Computed values

ordered Ge0.25Si0.75O2 (P3221) / r²SCAN / in-plane (ab) electron effective mass 0.57 m_0 / c-axis electron effective mass 0.54 m_0
Fr2MnBr5 (I4mm) / r2SCAN+U+rVV10 / energy above the convex hull 46 meV/atom / volumetric mass density 4.82 g cm⁻³ / spin-orbit-corrected formation energy per atom -1.481 eV per atom